Computed values

According to B2GP-PLYP-D3(BJ)//ωB97X-D3(BJ), the gas-phase ion-pair dissociation e⁻ + CHF2CF2CHF2 → CHF2CFCHF2⁺ + F⁻ + e⁻ (parent molecule: 1,1,2,2,3,3-hexafluoropropane) (remark: not checked against measurements) has a thermochemical threshold at 0 K of 10.99 eV.

According to B2GP-PLYP-D3(BJ)//ωB97X-D3(BJ), the gas-phase dissociative electron attachment e⁻ + Rh(thd)(CO) → Rh(CO)⁻ + thd (thd: 2,2,6,6-tetramethyl-3,5-heptanedionato) (remark: not checked against measurements) has a thermochemical threshold at 0 K of 2.03 eV.

According to r²SCAN-D4//ωB97X-D3(BJ), the gas-phase dissociative electron attachment e⁻ + Mo(CO)(CNMe) → Mo(CNMe)⁻ + CO (CNMe: methyl isocyanide) (remark: not checked against measurements; a ground state's spin is unsure) has a thermochemical threshold at 0 K of 1.09 eV.

At the CCSD(T)//ωB97X-D3(BJ) level, the gas-phase dissociative electron attachment e⁻ + SbCl2(OMe) → SbCl2⁻ + OCH3 (remark: not checked against measurements; a ground state's spin is unsure) shows a thermochemical threshold at 0 K of 1.33 eV.

At the CCSD(T)//ωB97X-D3(BJ) level, the gas-phase dissociative ionization e⁻ + isoprene → CH3C(CH2)CHCH + H⁺ + 2 e⁻ (parent molecule: 2-methyl-1,3-butadiene) shows a thermochemical threshold at 0 K of 18.33 eV.

At the PBE0-D3(BJ)//ωB97X-D3(BJ) level, dissociative electron attachment to gas-phase POBr2 yielding POBr⁻ + Br (remark: not checked against measurements) shows a thermochemical threshold at 0 K of -0.29 eV.

According to ωB97M-V//ωB97X-D3(BJ), the gas-phase ion-pair formation e⁻ + TeHEt → TeH⁻ + C2H5⁺ + e⁻ (remark: not checked against measurements) has a thermochemical threshold at 0 K of 8.12 eV.

At the PBE0-D3(BJ)//ωB97X-D3(BJ) level, the gas-phase dissociative electron attachment e⁻ + ZnMe(SiCl3) → ZnMe + SiCl3⁻ (remark: not checked against measurements) shows a thermochemical threshold at 0 K of 0.20 eV.

According to PBE0-D3(BJ)//ωB97X-D3(BJ), the gas-phase dissociative ionization e⁻ + ZnEt(NMe2) → ZnEt + NMe2⁺ + 2 e⁻ (remark: not checked against measurements; a ground state's spin is unsure; the ion is taken intact, though it has a lower isomer) has a thermochemical threshold at 0 K of 11.43 eV.

According to PBE0-D3(BJ)//ωB97X-D3(BJ), the gas-phase dissociative electron attachment e⁻ + GaCl(OEt) → GaCl + OEt⁻ (remark: not checked against measurements) has a thermochemical threshold at 0 K of -0.08 eV.

At the ωB97M-V//ωB97X-D3(BJ) level, dissociative electron ionization of gaseous Sr(allyl) to Sr⁺, an allyl radical and 2 electrons (remark: not checked against measurements) shows a thermochemical threshold at 0 K of 7.21 eV.

At the B2GP-PLYP-D3(BJ)//ωB97X-D3(BJ) level, the gas-phase dissociative ionization e⁻ + Si(iBu)F2 → Si(iBu)F⁺ + F + 2 e⁻ (remark: not checked against measurements) shows a thermochemical threshold at 0 K of 13.34 eV.

According to CCSD(T)//ωB97X-D3(BJ), the gas-phase dissociative ionization e⁻ + SiF(OMe) → Si(OMe) + F⁺ + 2 e⁻ (remark: not checked against measurements) has a thermochemical threshold at 0 K of 23.85 eV.

According to r²SCAN-D4//ωB97X-D3(BJ), the gas-phase dissociative ionization e⁻ + AlMe2Br → AlMeBr⁺ + CH3 + 2 e⁻ (remark: not checked against measurements) has a thermochemical threshold at 0 K of 10.19 eV.

According to PBE0-D3(BJ)//ωB97X-D3(BJ), the gas-phase dissociative electron attachment e⁻ + SbH2(vinyl) → SbH(vinyl)⁻ + H (remark: not checked against measurements) has a thermochemical threshold at 0 K of 1.34 eV.

According to B2GP-PLYP-D3(BJ)//ωB97X-D3(BJ), the gas-phase dissociative ionization e⁻ + BH2(OiPr) → BH2 + OiPr⁺ (rearranged) + 2 e⁻ (remark: not checked against measurements) has a thermochemical threshold at 0 K of 11.63 eV.